DFT results

compound & space group & theory & remark & result \\
\hline
ZrIBr & P31m & r2SCAN meta-GGA & - & calculated minimum direct energy gap 0.65 eV; bandgap calculated with spin–orbit coupling (SOC) 0.55 eV \\
BaMnCrO6 & P21/m & r2SCAN+U & the magnetic order is undecided & highest magnetic moment on any atom 2.63 Bohr magnetons; saturation magnetization 0.26 T; energy of the lowest non-ferromagnetic order relative to the ferromagnetic state 0.0 meV per magnetic atom \\
La2V5Sb3 & P4mm & r2SCAN+rVV10 & - & formation energy from the elements -0.36 eV per atom \\
Ni10Ge3O16 & R-3m & r2SCAN+U & - & crystallographic density Dx 6.18 g cm⁻³ \\